According to hybrid DFT (HSE06), a two-dimensional (2D) nanosheet of Br$_6$CrV (remark: doubtful: it includes the strain energy of another functional's geometry) has an energy of mixing from CrBr3 and VBr3 as such sheets of 67.02 meV/atom.